First-principles data

| Compound | Symmetry | Functional | ΔE_f [eV/atom] | observed |
|---|---|---|---|---|
| Dy2NiSi2 | C2/m, no. 12 | r2SCAN meta-GGA | -0.87 | - |
| BaCu2O3 | Cmmm, no. 65 | r²SCAN+U | -1.53 | - |
| SrCaYRuO6 | Pc, no. 7 | r2SCAN meta-GGA | -2.72 | - |
| Cs2SrP2O7 | C2/c, no. 15 | r²SCAN+rVV10 | -2.78 | - |
| ScZr4N4 | C2/m | r2SCAN meta-GGA | -1.81 | - |
| Zr2ZnSb3 | P-4m2, no. 115 | r2SCAN meta-GGA | -0.60 | - |
| CaMnO2 | R-3m, no. 166 | r2SCAN meta-GGA | -2.52 | - |
| Pd4Cu3Al2 | I4/mmm | DFT (PBEsol) | -0.54 | - |
| n = 3 Ruddlesden-Popper Ca4Ti3O10 | - | r²SCAN+U+rVV10 | -3.44 | formation enthalpy -5671.8 kJ/mol (orthorhombic, 298 K) |
| Gd2ZrO5 | P21/c, no. 14 | r2SCAN meta-GGA | -3.72 | - |
| Dy4Bi3Te | I4/mmm, no. 139 | r²SCAN+rVV10 | -1.25 | - |
| Pb2Lu2O7 | Fd-3m, no. 227 | r2SCAN meta-GGA | -2.25 | - |
| Ca2GaN | Cmcm, no. 63 | r2SCAN meta-GGA | -0.78 | - |
| Pd5SnTe2 | Pbam, no. 55 | r2SCAN meta-GGA | -0.29 | - |
| ScZrBi | I4/mmm, no. 139 | r2SCAN meta-GGA | -0.57 | - |
| Sr2Ti3O8 | Pmmn, no. 59 | r2SCAN meta-GGA | -3.40 | - |